{"compound": "initially bare Si(100), with buckled dimers (p(2×2)), after adsorbing 1.7 N per nm²", "system": "reaction NH3(g) → N(surface) + 3/2 H2(g), 1.18 nm² cell", "method": "r2SCAN+rVV10", "remark": "this method missed its lab check on metals; a rebuilt layer, which a real surface needn't reach", "mean reaction energy (from zero up to this coverage) [eV]": -0.28}
{"compound": "monoclinic HfO₂(001) fluorinated with 7.6 bridging F/nm²", "system": "recoil ejection of O from the surface, O recoil at polar 25° from the outward normal, random open azimuth, O 0.21 Å below the topmost atom with 2 bonds to surface Hf atoms, 1.06 nm² slab cell, 0 K", "method": "r2SCAN+rVV10 on r2SCAN geometries", "remark": "not checked against measurements", "frozen-atom removal energy (to take neutral O far away with every atom frozen) [eV]": 9.86}
{"compound": "α-cristobalite SiO₂(101) with a single-silanol density of 4.9 nm⁻²", "system": "reaction O-SiHCl2* + OH → O-SiCl2(OH)* + H (ligand's substitution by a radical; following O-H* + SiHCl3 → O-SiHCl2* + HCl; the grafted Si is bonded to one O of the surface), slab area 1.63 nm² per cell", "method": "RPBE//r2SCAN+rVV10", "remark": "not checked against measurements", "reaction energy (from the separated reactants to the separated products) [eV]": -1.57}
{"compound": "N₂H₄* → NH₂NH* + H* on Ir(111) already carrying 2.9 × 10¹⁴ CH₂CHCH₂/cm²", "system": "cell cross-section 1.03 nm^2", "method": "harmonic transition-state theory on optB88-vdW//rev-vdW-DF2", "remark": "the same calculation in rev-vdW-DF2 missed its lab check on clean surfaces' barriers; any barrier to entering the layer is left out", "log10 of the reaction probability per collision from the gas (300 °C, if the layer doesn't block it)": -0.9}